Simulation summary

crystal & space group & case & method & remark & result \\
\hline
Sb$_2$Se$_2$Te & R-3m, No. 166 & +2% [11-20] uniaxial strain & rVV10 & - & energy relative to the unstrained structure 1.938 meV atom⁻¹; σ$_{uniaxial}$ (tensile > 0) 1.026 GPa \\
Cs$_2$SnPbSe$_6$ & P1, No. 1 & +2% equibiaxial strain in (001), other strain components zero & PBEsol & - & hole effective mass (harmonic mean over directions) 1.690 m₀; energy relative to the unstrained structure 2.966 meV atom⁻¹; avg. in-plane stress (+ = tension) 0.679 GPa \\
PdNi$_2$InSb & P3m1, No. 156 & - & HSE06 & - & bulk modulus K 133 GPa \\
MnPd$_2$PtNi$_4$ & P4/mmm, No. 123 & - & SevenNet-0 (machine-learned potential) & - & Hill shear modulus 61.68 GPa; Young's modulus (Voigt–Reuss–Hill average) 165.9 GPa; elastic stiffness c11 219.9 GPa; elastic stiffness c12 150.2 GPa; elastic stiffness c13 159.8 GPa; elastic stiffness c33 222.9 GPa \\
VTi$_2$S$_2$Se$_4$ & P3m1, No. 156 & at the lattice parameters of TaTi$_2$S$_2$Se$_4$ & HSE06+D3(BJ) & - & net magnetic moment μ 0.11 μB/atom \\
CoBi2O6 & P-31m & - & WC & - & net magnetic moment μ 0.35 μB/atom \\
SrBi$_2$O$_6$ & P-31m, No. 162 & pressurized to 2.5 GPa & r²SCAN & - & m$_e$* 0.40 m₀ \\
Pb$_3$Ni$_2$Se$_5$ & Cmmm, No. 65 & - & r²SCAN+rVV10 & - & crystallographic density D$_x$ 7.899 g/cm^3; ⟨d$_{NN}$⟩ 2.555 Å; lattice parameter along the a axis 4.807 Å; b-axis length 24.82 Å; c-axis length 3.995 Å; mean distance between the Se site and its first-shell neighbors 2.380 Å \\
RbCaSbI6 & P312 & - & HSE06 & - & elastic stiffness c33 7.31 GPa; elastic stiffness c44 3.57 GPa; ν$_H$ 0.321; isotropic aggregate V$_P$ 1.865 km s⁻¹; polycrystalline transverse sound velocity 0.958 km s⁻¹; Debye temperature from elastic constants 86.82 K \\
Zr$_3$NbTi$_2$Ge$_4$ & Amm2, No. 38 & (100)-plane biaxial strain: -0.8% & PET-MAD-S 1.6 (machine-learned potential) & - & energy relative to the unstrained structure 1.804 meV atom⁻¹; avg. in-plane stress (+ = tension) -2.046 GPa \\
MnMoAs2 & Pmn21 & spins up-up-down-down & PBEsol & - & highest spin moment of any atom 2.329 μB; E − E(FM start) 176.2 meV per Mn atom; electronic DOS in a window of about ±0.4 eV centered on the Fermi energy 0.766 states/eV per atom \\
Na$_2$AlFeO$_4$ & P2/m, No. 10 & - & PBEsol & doubtful & hole effective mass (harmonic mean over directions) 1.413 m₀ \\
C$_4$N$_5$S$_3$ & P-1, No. 2 & - & MS-PBEl & - & electronic DOS in a window of about ±0.4 eV centered on the Fermi energy 0.184 states/eV per atom \\
PdPtFe$_6$ & P-6m2, No. 187 & - & PBEsol & doubtful: it relaxed to a cell whose proportions differ from the given one's by over 8% & net magnetic moment μ 0.79 μB/atom \\
Ru$_2$NiAl & Fm-3m, No. 225 & (001)-plane biaxial strain: +1% & HSE06 & - & electronic DOS in a window of about ±0.2 eV centered on the Fermi energy 0.739 states/eV per atom \\
Ga$_2$Al$_4$As$_3$N$_3$ & P3m1, No. 156 & - & TASK & - & reflectivity at 589 nm 20.32 %; refractive index at 589 nm 2.640; extinction coefficient at 589 nm 0.041; refractive index at 193 nm 2.342; extinction coefficient at 193 nm 2.552 \\